{"compound": "Ti5Ta3N8", "space_group": "Im-3m", "method": "r²SCAN", "bulk modulus B [GPa]": 303}
{"compound": "Li13ScHf5N12", "space_group": "P31m", "method": "r²SCAN", "bulk modulus B [GPa]": 141}
{"compound": "orthorhombic Ag2Al4AsPS4", "space_group": "Pmc21", "method": "r²SCAN", "bulk modulus B [GPa]": 72}
{"compound": "trigonal ThHf2S6", "space_group": "P-31m", "method": "r2SCAN+D4", "bulk modulus B [GPa]": 32}
{"compound": "orthorhombic CuNi2Se6", "space_group": "Pnnm", "method": "r²SCAN", "bulk modulus B [GPa]": 77}
{"compound": "orthorhombic K2ZnO2", "space_group": "Ibam", "method": "r²SCAN", "bulk modulus B [GPa]": 52}
{"compound": "K3Ni2IO9", "space_group": "P63/mmc", "method": "r2SCAN+U", "bulk modulus B [GPa]": 44}
{"compound": "triclinic LiMg14Ni4TcO20", "space_group": "P-1", "method": "r2SCAN+U", "bulk modulus B [GPa]": 176}
{"compound": "orthorhombic Cs2Pt4Ge3Si", "space_group": "Amm2", "method": "r²SCAN", "bulk modulus B [GPa]": 37}
{"compound": "orthorhombic Sc37Si30S7", "space_group": "Cmm2", "method": "r²SCAN", "bulk modulus B [GPa]": 86}
{"compound": "orthorhombic SrIn2S4", "space_group": "Cccm", "method": "r2SCAN+rVV10", "bulk modulus B [GPa]": 39}
{"compound": "Hf3ZrC4", "space_group": "Cmmm", "method": "r²SCAN", "bulk modulus B [GPa]": 242}
{"compound": "TeSO5", "space_group": "P212121", "method": "r2SCAN+rVV10", "bulk modulus B [GPa]": 23}
{"compound": "orthorhombic Ti2OsO6", "space_group": "Pbcn", "method": "r²SCAN", "bulk modulus B [GPa]": 238}
{"compound": "monoclinic Na2ZnCoO4", "space_group": "P2/c", "method": "r²SCAN", "bulk modulus B [GPa]": 129}
{"compound": "cubic HfO2", "space_group": "Pa-3", "observed": "HfO2 (PbCl2 type, Pnma): bulk modulus 340 GPa", "method": "r²SCAN", "bulk modulus B [GPa]": 256}